Crystal; Space group; System; Method; Remark; Result
niobium diboride; P6/mmm, #191; Ru diffusion by exchange with a vacancy, on Nb's site, paired with a vacancy of Nb; HSE06 on r2SCAN geometries; "not checked against measurements; an upper bound; a lower path may be missing; a hybrid on so coarse a k-mesh is unreliable in a metal; activation energies built on it missed their lab check"; activation energy for migration within the (001) plane 4.78 eV
diffusion of the Co vacancy along the coincidence interface of Si-terminated CoSi2(111) with N-terminated WC-type TaN(0001); -; matched at 7:12 surface cells, rotated by 10.9°, TaN strained by -2.2% and -2.2%; RPBE; "the same calculation in r2SCAN missed its lab check; an idealized interface; a lower structure may exist; the clean interface may be only metastable"; "migration energy barrier in the [1̄01] direction 1.42 eV; migration energy barrier in the [12̄1] direction 1.42 eV; lowest-direction migration energy relative to bulk -0.90 eV; migration barrier in the easiest direction minus the bulk's, plus the segregation energy -2.20 eV"
Ti vacancy at the Si-terminated TiSi(100) surface (FeB structure); -; ideal cut, lowest-energy termination; RPBE; "the same calculation in r2SCAN missed its lab check on pure metals' adatoms; its lowest form is Si vacancy plus Ti vacancy plus Si adatom; a lower path may exist; a lower form of the defect may exist; uses lower magnetic states in which it wasn't relaxed; this ideal face wouldn't be stable in equilibrium"; "activation energy for migration along [010] 1.49 eV; activation energy for diffusion along [010] (formation + migration), stoichiometric crystal at 300 °C 2.40 eV; diffusion barrier along [010] measured from the lowest-energy metastable state on the pathway 1.24 eV; transition state energy ETS along [010] with the unreconstructed defect as the energy zero 0.97 eV; diffusion barrier Em perpendicular to [010] 3.60 eV; activation energy for diffusion perpendicular to [010] (formation + migration), stoichiometric crystal at 300 °C 4.50 eV"
ordered Hf₀.₅Zr₀.₅O₂; Pc, #7; migration of the N interstitial, an ordered alloy, path: the lowest for long-range travel along one line, charge +3; r2SCAN meta-GGA; not checked against measurements; migration barrier Em 0.94 eV
AlAu; P2₁/m, #11; Au_Al-V_Al pair, cell with β = 92°; DFT (PBEsol); "the same calculation in r2SCAN missed its lab check on diffusion in compounds; a lower path may exist"; "Em across (100) 1.01 eV; activation energy of diffusion, formation plus migration, across (100), stoichiometric crystal at 300 °C 2.81 eV; migration energy relative to the lowest-energy metastable state on the path across (100) 0.87 eV; activation energy for migration along [010] 0.72 eV; activation energy for diffusion along b (formation + migration), stoichiometric crystal at 300 °C 2.52 eV; migration energy along b, referenced to the lowest-energy metastable state on the migration path 0.41 eV"
rutile tin dioxide; P4₂/mnm, #136; diffusion of the W_Sn-V_Sn complex, path: the lowest for long-range travel along one line, charge -2; DFT (PBEsol); not checked against measurements; "migration barrier Em 3.65 eV; volume of migration, defined as +∂Em/∂p 0.9 Å3; strain derivative of the migration barrier for biaxial strain in the (001) plane (tensile positive) -49 meV/%; lowest (signed) strain coefficient of the migration energy among orientations, under uniaxial tension along [100] -111 meV/%; largest (most positive) strain coefficient of the migration energy among orientations, under uniaxial tension along [100] 92 meV/%"
single lanthanum atom adsorbed on the La-terminated (331) facet of Al₂La in the C15 structure; -; ideal cut, lowest-energy termination; r2SCAN meta-GGA; "this method missed its lab check on pure metals' adatoms; its lowest form is La on Al's site plus Al adatom; a lower path may exist; uses lower magnetic states in which it wasn't relaxed; this ideal face wouldn't be stable in equilibrium"; "diffusion barrier Em perpendicular to [1̄10] 1.66 eV; activation energy for diffusion perpendicular to [1̄10] (formation + migration), stoichiometric crystal at 300 °C 1.94 eV; energy of the saddle point for diffusion perpendicular to [1̄10] with respect to the unreconstructed defect 1.65 eV"
diffusion of the Al vacancy along the metastable form of the coincidence interface of IrAl(110) with O-terminated α-quartz SiO2(0001); -; matched at 10:6 surface cells, rotated by 0°, SiO2 strained by 1.4% and -0.6%; RPBE; "the same calculation in r2SCAN missed its lab check; an idealized interface; the clean interface may be only metastable"; "migration energy barrier in the [001] direction 2.95 eV; migration energy barrier in the [11̄0] direction 2.77 eV; lowest-direction migration energy relative to bulk 0.55 eV; migration barrier in the easiest direction minus the bulk's, plus the segregation energy 1.32 eV"
aluminum nitride; -; diffusion of the As_N-V_N complex, path: the lowest for long-range travel within one plane, charge +1; HSE06 hybrid DFT; not checked against measurements; migration barrier Em 5.04 eV
palladium silicide; P6̄2m, #189; Pd_Si-V_Si pair; r2SCAN meta-GGA; "this method missed its lab check on diffusion in compounds; a lower path may exist; may not be converged with the cell's size; the crystal distorts easily, so it may depend on the cell"; "migration barrier perpendicular to the c axis 1.81 eV; basal-plane diffusion activation energy Q, E_f + Em, stoichiometric composition at 300 °C 4.79 eV"
diffusion of the pair of substitutional As and a vacancy on Si sites along the Σ13 (510)[001] symmetric tilt grain boundary in diamond-cubic Si; -; charge 0; HSE06 hybrid DFT; "not checked against measurements; a lower path may exist"; "migration energy barrier in the [15̄0] direction 2.68 eV; lowest-direction migration energy relative to bulk 1.51 eV; migration barrier in the easiest direction minus the bulk's, plus the segregation energy 0.07 eV"
the Si vacancy on Si/Ta-terminated C40 TaSi2(11-20); -; ideal cut, lowest-energy termination; RPBE; "the same calculation in r2SCAN missed its lab check on pure metals' adatoms; its lowest form is Si vacancy plus Si on Ta's site plus Ta on Si's site; this ideal face wouldn't be stable in equilibrium"; "activation energy for migration along [001] 1.73 eV; activation energy for diffusion along [001] (formation + migration), stoichiometric crystal at 300 °C 2.98 eV; diffusion barrier along [001] measured from the lowest-energy metastable state on the pathway 1.55 eV; diffusion barrier Em perpendicular to [001] 1.41 eV; activation energy for diffusion perpendicular to [001] (formation + migration), stoichiometric crystal at 300 °C 2.67 eV; hopping barrier across [001] measured from the deepest metastable state on the hop path 1.23 eV"
ruthenium aluminide; Pm3̄m, #221; Li diffusion by exchange with a vacancy, on Al's site, paired with a vacancy of Al; PBEsol on r2SCAN geometries; "not checked against measurements; a structure wasn't relaxed in its final electronic state; an upper bound; activation energies built on it missed their lab check"; "migration barrier in all three dimensions 3.20 eV; energy of the highest solute–vacancy exchange transition state above the lowest-energy solute–vacancy pair 2.85 eV"
titanium disilicide; Fddd, #70; Ni diffusion by exchange with a vacancy, on Ti's site, paired with a vacancy of Ti, axes a < b < c; RPBE on r2SCAN geometries; "not checked against measurements; an upper bound; may be too low, as another hop didn't converge; activation energies built on it missed their lab check"; "diffusion barrier along [110] 3.81 eV; energy of the highest solute–vacancy exchange transition state above the lowest-energy solute–vacancy pair 2.80 eV"
diffusion of the Si vacancy in bulk B20 CoSi; -; -; r2SCAN meta-GGA; "this method missed its lab check; not relaxed in its magnetic state"; migration activation energy 1.07 eV
zirconium trialuminide; I4/mmm, #139; Al–Zr vacancy pair, D023 structure; DFT (PBEsol); "the same calculation in r2SCAN missed its lab check on diffusion in compounds; a lower path may exist"; "migration barrier perpendicular to the c axis 2.13 eV; basal-plane diffusion activation energy Q, E_f + Em, stoichiometric composition at 300 °C 5.23 eV; basal-plane migration barrier relative to the lowest metastable state on the path 2.05 eV; migration barrier along c 2.78 eV; Ea of diffusion along [001], formation energy included, stoichiometric material at 300 °C 5.88 eV; migration barrier along the c axis relative to the lowest metastable state on the path 2.53 eV"